First-principles data

At the LAK on r²SCAN geometries level, an In atom (bonded to 6 O at 2.13 to 2.28 Å) in amorphous In-Ga oxide (In:Ga = 1:1) (defect-free, quenched sample 7) (remark: such values missed their lab check, which had only other elements; a learned potential made the glass) shows a ¹¹⁵In nuclear quadrupole coupling constant (C_Q) of 124 MHz.
At the LAK on r²SCAN geometries level, an In atom (bonded to 6 O at 2.10 to 2.38 Å) in a-In-Ga-O (cation ratio In:Ga = 2:1) (sample 4, generated by quenching, no defect introduced) (remark: such values missed their lab check, which had only other elements; a learned potential made the glass) shows a ¹¹⁵In nuclear quadrupole coupling constant (C_Q) of -167 MHz.
According to LAK on r²SCAN geometries, an In atom (bonded to 5 O; 3.40 Å from the defect) at an O vacancy holding two H (charge 0; as two H on metals; the missing O was bonded to 2 In and 1 Zn; nearest metals Zn at 1.9 Å, In at 2.2 Å, In at 2.4 Å, Zn at 3.2 Å and In at 3.4 Å) in a-In-Zn-O (cation ratio In:Zn = 5:1) (remark: such values missed their lab check, which had only other elements; a learned potential made the glass; the structure isn't a minimum in HSE06) has a ¹¹⁵In nuclear quadrupole coupling constant (C_Q) of -240 MHz.
According to r2SCAN, an In atom (bonded to 5 O; 3.66 Å from the defect) at an O vacancy (charge 0; the missing O was bonded to 3 In; nearest metals In at 2.1 Å, In at 2.2 Å, In at 2.8 Å, In at 3.6 Å and In at 3.6 Å) in amorphous In-Ga-Zn-O (In:Ga:Zn = 10:1:1) (remark: such values missed their lab check, which had only other elements; a learned potential made the glass; it may ionize in a larger cell; includes a lasting rearrangement of the glass) has a ¹¹⁵In nuclear quadrupole coupling constant (C_Q) of -137 MHz and an asymmetry ηQ of the quadrupole coupling tensor of 0.24.
At the HSE06 on r²SCAN geometries level, an In atom (bonded to 6 O; 3.82 Å from the defect) at an O vacancy with one H 2.8 Å away (charge -1; as H on metal; the missing O was bonded to 3 Ga; the metals nearest to the vacant site are Ga at 1.5 Å, Ga at 1.7 Å, Ga at 2.2 Å, Ga at 3.2 Å and Ga at 3.3 Å) in a-In-Ga-O (cation ratio In:Ga = 1:5) (remark: such values missed their lab check, which had only other elements; a learned potential made the glass; metals trap two of the electrons, and in HSE06 such forms are almost never as stable as charge +1) shows a ¹¹⁵In nuclear quadrupole coupling constant (C_Q) of 121 MHz.
According to r2SCAN, an In atom (bonded to 5 O; to 4 O without the defect; 3.84 Å from the defect) at an O vacancy (charge +2; the missing O was bonded to 1 In and 3 Zn; nearest metals Zn at 1.6 Å, Zn at 2.2 Å, Zn at 2.2 Å, In at 3.2 Å and In at 3.3 Å) in a-In-Zn-O (cation ratio In:Zn = 1:2) (remark: such values missed their lab check, which had only other elements; a learned potential made the glass; includes a lasting rearrangement of the glass) has a ¹¹⁵In nuclear quadrupole coupling constant (C_Q) of -208 MHz and an asymmetry ηQ of the quadrupole coupling tensor of 0.38.
According to HSE06 on r²SCAN geometries, an In atom (bonded to 5 O; to 6 O without the defect; 2.63 Å from the defect) at an O vacancy (charge +2; the missing O was bonded to 3 In; nearest metals In at 2.4 Å, In at 2.6 Å, In at 2.8 Å, In at 2.8 Å and Ga at 2.9 Å) in a-In-Ga-O (cation ratio In:Ga = 3:1) (remark: such values missed their lab check, which had only other elements; a learned potential made the glass) has a ¹¹⁵In nuclear quadrupole coupling constant (C_Q) of 257 MHz.
At the LAK on r²SCAN geometries level, an In atom (bonded to 4 O and 1 H; to 5 O without the defect; 2.02 Å from the defect) at an O vacancy holding one H (charge +1; as H on metal; the missing O was bonded to 1 In and 3 Zn; nearest metals Zn at 1.8 Å, In at 2.1 Å, Zn at 2.5 Å, Zn at 2.6 Å and Zn at 2.9 Å) in a-In-Zn-O (cation ratio In:Zn = 1:3) (remark: such values missed their lab check, which had only other elements; a learned potential made the glass; the sign means little, as η is near 1) shows a ¹¹⁵In nuclear quadrupole coupling constant (C_Q) of -176 MHz.
At the HSE06 on r²SCAN geometries level, an In atom (bonded to 5 O; 3.18 Å from the defect) at interstitial H (charge -1; as a hydroxyl; nearest metals In at 2.6 Å, In at 2.7 Å, In at 2.9 Å, In at 3.2 Å and In at 3.2 Å) in In2O3 in the amorphous state (remark: such values missed their lab check, which had only other elements; a learned potential made the glass; metals trap two of the electrons, and in HSE06 such forms are almost never as stable as charge +1; includes a lasting rearrangement of the glass) shows a ¹¹⁵In nuclear quadrupole coupling constant (C_Q) of 116 MHz.
According to HSE06 on r²SCAN geometries, an In atom (bonded to 6 O; to 5 O without the defect; 2.56 Å from the defect) at interstitial H (charge -1; as a hydroxyl; nearest metals Zn at 2.6 Å, Zn at 2.6 Å, In at 2.6 Å, In at 2.6 Å and Ga at 2.7 Å) in amorphous In-Ga-Zn-O (In:Ga:Zn = 5:1:3) (remark: such values missed their lab check, which had only other elements; a learned potential made the glass; metals trap two of the electrons, and in HSE06 such forms are almost never as stable as charge +1; includes a lasting rearrangement of the glass) has a ¹¹⁵In nuclear quadrupole coupling constant (C_Q) of -112 MHz.
At the LAK on r²SCAN geometries level, an In atom (bonded to 6 O; 3.88 Å from the defect) at an O vacancy with one H 2.3 Å away (charge -1; as H on metal; the missing O was bonded to 2 In and 2 Ga; the metals nearest to the vacant site are In at 1.8 Å, Ga at 2.2 Å, In at 2.4 Å, Ga at 2.4 Å and In at 2.8 Å) in amorphous In-Ga-Zn-O (In:Ga:Zn = 3:2:1) (remark: such values missed their lab check, which had only other elements; a learned potential made the glass; metals trap two of the electrons, and in HSE06 such forms are almost never as stable as charge +1) shows a ¹¹⁵In nuclear quadrupole coupling constant (C_Q) of 245 MHz.
At the LAK on r²SCAN geometries level, an In atom (bonded to 5 O; 2.82 Å from the defect) at an O vacancy with one H 3.4 Å away (charge -1; as H on metal; the missing O was bonded to 2 In, 1 Ga and 1 Zn; the metals nearest to the vacant site are In at 1.9 Å, In at 1.9 Å, In at 2.5 Å, Zn at 2.5 Å and Ga at 3.3 Å) in amorphous In-Ga-Zn oxide (In:Ga:Zn = 3:1:1) (remark: such values missed their lab check, which had only other elements; a learned potential made the glass; metals trap two of the electrons, and in HSE06 such forms are almost never as stable as charge +1) shows a ¹¹⁵In nuclear quadrupole coupling constant (C_Q) of -178 MHz.